Calculated properties

Ta2TiMoSi4 in Pmm2, +0.5% uniaxial strain along [010] by r2SCAN+SOC → density of states within about 0.2 eV of the Fermi energy 0.402 states/eV per atom, elastic strain energy 0.261 meV per atom, uniaxial normal stress (compression negative) 1.031 GPa
NiAs-type ScTe, +0.75% [11̄00]/[112̄0] shear strain by r²SCAN → density of states within about 0.2 eV of the Fermi energy 0.777 states/eV per atom, elastic strain energy 0.147 meV per atom, shearing stress (τ) 0.233 GPa
Sn₂TaS₆ in #148, +1.5% [112̄0]/[0001] shear strain by HSE → density of states within about 0.2 eV of the Fermi energy 0.190 states/eV per atom
V₄C₂InSn in #187 by SCAN (remark: doubtful: the average over energy may be far from the value at the Fermi level itself, and can even change the other way) → density of states within about 0.2 eV of the Fermi energy 0.728 states/eV per atom
Al₄Ni₅W in #123 by v2-sregTM → density of states within about 0.2 eV of the Fermi energy 0.602 states/eV per atom
Fe₃VTa₂ in #166, (0001)-plane biaxial strain: +4.5%, cell clamped out of plane by DFT-LDA → density of states within about 0.2 eV of the Fermi energy 1.431 states/eV per atom, maximum spin magnetic moment on a single atom 0.000 μ_B
ordered Ge₀.₅Sn₀.₅STe in #164 by r2SCAN+rVV10 → density of states within about 0.2 eV of the Fermi energy 0.432 states/eV per atom
Pb₃Cd₃LaCe in #115 by GGA-PBEsol → density of states within about 0.2 eV of the Fermi energy 1.287 states/eV per atom